| Formula | System | Theory | Remark | Result |
|---|---|---|---|---|
| hydroxylated α-cristobalite SiO2(101) with 4.9 single silanols per nm² | reaction O-VO(OiPr)2* → O-VO(OH)(OiPr)* + MeCH=CH2 (alkene elimination; following O-H* + VO(OiPr)3 → O-VO(OiPr)2* + iPrOH; the grafted V is bonded to one O of the surface), surface cell area 1.63 nm² | transition-state theory on ωB97M-V//r2SCAN+rVV10 | not checked against measurements | log10 k (k in s⁻¹) at 100 °C -10.3; log10 k (k in s⁻¹) at 200 °C -5.2; log10 k (k in s⁻¹) at 300 °C -1.9; log10 k (k in s⁻¹) at 400 °C 0.4 |
| β-Si3N4(0001) with 6.0 NH2 and 6.0 NH per nm² | etch step (*N)2(*NH)SiH + HF(g) → (*N)2SiHF···*NH2 (HF adding across the Si-N back bond (to *NH)), 1.50 nm² cell | transition-state theory on r2SCAN+rVV10 | this method missed its lab check on barriers; a higher saddle may lie on the way | log base 10 of the per-second reaction rate constant of the adsorbed species at 25 °C -8.7; log base 10 of the per-second reaction rate constant of the adsorbed species at 250 °C 0.5 |
| Ge(100)-(2×1), with one Br on each dimer atom | etch step (*Ge)2(*GeBr)GeBr + H2O(g) + H2O(g) → (*Ge)2(*GeBr)Ge(OH) + HBr(g) + H2O(g) (H2O replacing Br, with a second H2O as the proton's relay), 1.28 nm² cell | transition-state theory on r2SCAN+rVV10 | this method missed its lab check on barriers; the products lie above the transition state; the saddle may be that of another motion | log base 10 of the per-second reaction rate constant of the adsorbed species at 25 °C -5.6; log base 10 of the per-second reaction rate constant of the adsorbed species at 250 °C 1.5; log base 10 of the per-second reaction rate constant of the adsorbed species at 600 °C 5.2 |
| H/Si0.5Ge0.5(100)-(2×1) at a coverage of one H on each dimer atom | etch step (*Ge)(*GeH)(*Si)Si(OH) + H2O(g) → (*Ge)(*Si)Si(OH)2 + *GeH2 (H2O breaking the Si-Ge dimer bond), initial coordination shell of Si: O at 1.66 Å, Si at 2.36 Å, two Ge at 2.40 and 2.46 Å, rupture of the 2.46 Å bond, supercell area 1.22 nm² | transition-state theory on rev-vdW-DF2//r2SCAN+rVV10 | r2SCAN+rVV10 missed its lab check on barriers; one random arrangement of the alloy | log base 10 of the per-second reaction rate constant of the adsorbed species at 25 °C -7.1; log base 10 of the per-second reaction rate constant of the adsorbed species at 250 °C 1.1; log base 10 of the per-second reaction rate constant of the adsorbed species at 600 °C 5.5 |